DFT results

crystal & case & functional & remark & result \\
\hline
amorphous oxide with a metal composition of In:Ga:Zn = 1:3:6 & O atom (bonded to 1 Ga and 3 Zn; 2.48 Å from the defect) at an O vacancy (charge 0; the missing O was bonded to 1 Ga and 3 Zn; nearest metals Zn at 1.5 Å, Zn at 1.6 Å, Zn at 1.9 Å, Ga at 2.6 Å and Zn at 3.1 Å) & DFT-r2SCAN & not checked against measurements; a learned potential made the glass; includes a lasting rearrangement of the glass; with the core hole its sign may differ & initial-state O 1s core-level shift (CLS) from the mean O binding energy in the defect-free film 0.47 eV; O 1s binding energy shift in the initial-state approximation, relative to the same atom without the defect 0.46 eV \\
a-HfO2-coated a-InGaZnO4 & model's only O atom bonded to two Ga, one Hf and one In in the amorphous InGaZnO4 in a stack & PBEsol on HSE06 geometries & atoms' shifts narrowly missed their lab check; one small model of the interface & initial-state XPS shift of the O 1s line relative to its mean position within the amorphous InGaZnO4 0.06 eV \\